Computed values

* clean α-Al2O3(0001) slab, surface Al atom (bonded to 3 O, and to N of the adsorbate; 0.3 Å above the adsorbate-free surface's top heavy atom) beside intact adsorbed HNEt2, adsorption density 0.73 nm⁻²: HSE06 ΔSCF on r2SCAN+rVV10 geometries (remark: its calibration, in a metal, may not carry over) Al 2p3/2 core ionization energy (relative to the vacuum level of the surface with no adsorbate, calibrated using one experimental peak) 78.12 eV
* bare (111)-oriented aluminum surface, surface Al atom (bonded to 8 Al, and to O of the adsorbate; 0.2 Å above the adsorbate-free surface's top heavy atom; one of 2 alike) beside reacted RuO4 (split into O3Ru (on Al) and O (on Al)), adsorption density 0.91 nm⁻²: RPBE ΔSCF on r2SCAN+rVV10 geometries (remark: its lab check passed, but had no case like this; other products may be lower) Al 2p3/2 binding energy (referenced to the Fermi level, calibrated to one measured line) 73.15 eV, binding energy offset of the aluminum 2p3/2 photoemission peak from the substrate's own peak 0.50 eV